## GdK<sub>3</sub>O<sub>9</sub>Te<sub>2</sub> (P6<sub>3</sub>/mmc, no. 194)
r2SCAN results
magnetization M: 0.47 μB per atom

## Cd<sub>2</sub>F<sub>8</sub>LiMo (Cmmm, no. 65)
r2SCAN+U results
magnetization M: 0.25 μB per atom

## Cs<sub>3</sub>F<sub>7</sub>Ir (P4/mbm, no. 127)
r2SCAN results
magnetization M: 0.09 μB per atom

## KNa2PuI6 (R3)
r2SCAN+rVV10 results
magnetization M: 0.50 μB per atom

## MgRu<sub>2</sub>Sn (P4/mmm, no. 123)
r2SCAN results
magnetization M: 0.10 μB per atom

## Li2PbNpBr8 (P-1)
r2SCAN+rVV10 results
magnetization M: 0.25 μB per atom

## Am<sub>2</sub>CuO<sub>14</sub>S<sub>2</sub>Te<sub>2</sub> (P-1, no. 2)
r2SCAN+U results
magnetization M: 0.52 μB per atom

## CoO<sub>5</sub>Y<sub>2</sub> (Pnma, no. 62)
r2SCAN+U results
magnetization M: 0.38 μB per atom

## GaIn<sub>2</sub>O<sub>6</sub>V (R3, no. 146)
r2SCAN+U results
magnetization M: 0.00 μB per atom

## Ce6Si4S17 (P-1)
r2SCAN results
magnetization M: 0.07 μB per atom

## GaO<sub>4</sub>Ru (P2<sub>1</sub>/c, no. 14)
r2SCAN results
magnetization M: 0.00 μB per atom

## RhTa<sub>2</sub>Ti<sub>8</sub> (C2/m, no. 12)
r2SCAN results
magnetization M: 0.00 μB per atom